{"compound": "amorphous phase of In-Ga-Zn-O with 2:1:3 cation stoichiometry", "system": "O atom (neighbours Zn at 2.00 Å (which has 4 O), In at 2.05 Å (5 O), In at 2.13 Å (6 O), Zn at 2.18 Å (5 O)), no defects, quench #6, broadening = 1 eV, energy calibrated to expt. ZnO peak", "method": "r2SCAN with half a core hole", "remark": "such values missed their lab check; a learned potential made the glass", "E_onset (O K-edge, σ = 0.25 Mb) [eV]": 531.78, "centre of gravity of the oxygen K-edge X-ray absorption spectrum over 528–548 eV [eV]": 538.54, "location of the 1st of 2 maxima in the O K-edge absorption cross-section [eV]": 534.2, "energy of the 2nd of 2 peaks in the O K-edge XANES [eV]": 538.5}
{"compound": "amorphous phase of In-Ga-Zn-O with 3:2:1 cation stoichiometry", "system": "O atom (bonded to 1 In, 1 Ga and 1 Zn; 3.23 Å from the defect) at an O vacancy (charge 0; the missing O was bonded to 2 In and 2 Ga; nearest metals Ga at 1.7 Å, Ga at 1.8 Å, In at 2.0 Å, In at 2.4 Å and In at 3.5 Å)", "method": "r2SCAN meta-GGA", "remark": "such values missed their lab check; a learned potential made the glass; includes a lasting rearrangement of the glass", "¹⁷O quadrupole coupling constant (C_Q) [MHz]": 4.66, "EFG asymmetry parameter η": 0.36}
{"compound": "Pb monomer on Rh(100)", "method": "r2SCAN+rVV10", "remark": "this method missed its lab check on metal adatoms; the program warned about an electronic state", "Ead, free-atom reference (negative for exothermic adsorption) [eV]": -5.085}
{"compound": "the reaction Al(iPr-amd)I* → AlI* + iPr-amd* on Al-terminated NiAl(100)", "system": "iPr-amd: N,N'-diisopropylacetamidinate", "method": "r2SCAN+rVV10//rev-vdW-DF2", "remark": "the same calculation in rev-vdW-DF2 missed its lab check; DFT didn't follow the whole path", "Ea from the adsorbed reactant [eV]": 1.10}